r2SCAN with half a core hole run on glassy InGaZnO4, O atom (neighbours Ga at 1.87 Å (which has 4 O), Ga at 1.92 Å (5 O), In at 2.09 Å (5 O); 2.91 Å from the defect) at an O vacancy (charge 0; the missing O was bonded to 2 In and 1 Ga; nearest metals In at 1.4 Å, Ga at 1.7 Å, In at 2.2 Å, Ga at 3.7 Å and Ga at 3.7 Å), convolved with a 1 eV broadening function, energies calibrated on the observed peak of ZnO (remark: not checked against measurements; a learned potential made the glass) finished: O K-edge absorption cross section at the 1st of 4 peaks = 0.39 Mb, X-ray absorption cross-section σ at the 2nd of 4 O K-edge peaks = 1.15 Mb, O K-edge XANES intensity at the top of peak 3 of 4 (as a cross section) = 1.04 Mb, oxygen K-edge X-ray absorption cross section at peak 4 of 4 = 0.74 Mb